Calculations on the reaction EtOH → OEt* + H* (by O-H scission; EtOH = ethanol) on m-ZrO2(-111) hydroxylated with 4.5 bridging OH nm⁻² (1.33 nm² cell) with optB88-vdW//r2SCAN+rVV10 (remark: not checked against measurements) yield a reaction energy from the separated reactants to the adsorbed products of -0.95 eV.